ZrCu2As2 [P-3m1], (01-11)-oriented surface, slab: large / RPBE / RPBE adsorption energy of OH -0.62 eV / RPBE adsorption energy of H2O -0.43 eV / E_ads(OH) − E_ads(H2O) (RPBE) -0.19 eV
Zr33PdAu11C30 [P3], (0001)-oriented surface / RPBE / RPBE adsorption energy of OH 1.23 eV
ThCu2Zn9 [I4_1/amd], (110)-oriented surface / RPBE / RPBE adsorption energy of OH -1.74 eV / ΔE_Cl (RPBE) -2.06 eV / ΔE(*Cl) − ΔE(*OH) (GGA-RPBE) -0.33 eV
PdO2 [Pnma], (101) surface / RPBE (remark: relaxed again to a volume 8% larger than its try's) / RPBE adsorption energy of OH 1.13 eV / RPBE adsorption energy of OOH 4.05 eV / E_ads(OH) − E_ads(OOH) (RPBE) -2.93 eV